First-principles data

[DFT-PBEsol] AgAlCuPt in #47, +1.6% uniaxial strain along [010]: density of states within about 0.2 eV of the Fermi level = 0.367 states/eV per atom, mean Fermi velocity = 7.134 10⁵ m/s, energy relative to the unstrained cell = 0.360 meV/atom, uniaxial stress, positive in tension = 0.771 GPa
[DFT (LDA)] AlCuPt2 in #123, +1% biaxial strain in the (100) plane: density of states within about 0.2 eV of the Fermi level = 0.204 states/eV per atom, mean Fermi velocity = 5.723 10⁵ m/s
[DFT-PBE] InLu3S4 in #221: density of states within about 0.2 eV of the Fermi level = 0.332 states/eV per atom, shear modulus (Hill average) = 31.78 GPa, Young's modulus (Hill average) = 84.36 GPa, elastic constant C11 = 194.8 GPa, elastic constant C12 = 24.66 GPa, elastic constant C44 = 14.05 GPa
[DFT-PBE] CrRu2Si in Fm-3m (remark: not the ground state; doubtful): density of states within about 0.2 eV of the Fermi level = 0.238 states/eV per atom, spin polarisation near the Fermi level = 92.47 %
[LDA (VWN)] CInTi2 MAX phase: density of states within about 0.2 eV of the Fermi level = 0.311 states/eV per atom
[DFT (LDA)] AsIn2N in #115: density of states within about 0.2 eV of the Fermi level = 0.156 states/eV per atom, mean Fermi velocity = 2.964 10⁵ m/s
[DFT-PBEsol] AgAl in P-6m2: density of states within about 0.2 eV of the Fermi level = 0.231 states/eV per atom, mean Fermi velocity = 10.16 10⁵ m/s
[DFT (LDA)] molybdenum diphosphide in #12, +2% uniaxial strain along [010]: density of states within about 0.2 eV of the Fermi level = 0.254 states/eV per atom, energy relative to the unstrained cell = 5.047 meV/atom, uniaxial stress, positive in tension = 5.514 GPa
[DFT-PBE] NbO2SSr in #123: density of states within about 0.2 eV of the Fermi level = 0.259 states/eV per atom, shear modulus (Hill average) = 63.57 GPa, Young's modulus (Hill average) = 163.2 GPa, elastic constant C11 = 301.5 GPa, elastic constant C12 = 110.1 GPa, elastic constant C13 = 40.64 GPa
[DFT-PBEsol] Al2Ba3In2 in #71: density of states within about 0.2 eV of the Fermi level = 1.102 states/eV per atom
[DFT-r2SCAN] Hf2TaS5Se in Cm, -1.5% biaxial strain in the (001) plane: density of states within about 0.2 eV of the Fermi level = 0.271 states/eV per atom
[DFT-r2SCAN] WC-type niobium nitride in #187, at 9 GPa: density of states within about 0.2 eV of the Fermi level = 0.088 states/eV per atom
[DFT-PBEsol] AuBiBr6Cs2 in #123, at 1 GPa (remark: doubtful): density of states within about 0.2 eV of the Fermi level = 0.149 states/eV per atom
[WC] PtSi4Ti in #38: density of states within about 0.2 eV of the Fermi level = 0.511 states/eV per atom
[DFT-PBE] O6Pb2RuZr in #12: density of states within about 0.2 eV of the Fermi level = 0.298 states/eV per atom, spin polarisation near the Fermi level = -97.55 %, largest spin moment on one atom = 1.380 μB
[r2SCAN+rVV10] N4Nb3Ta in #166: density of states within about 0.2 eV of the Fermi level = 0.455 states/eV per atom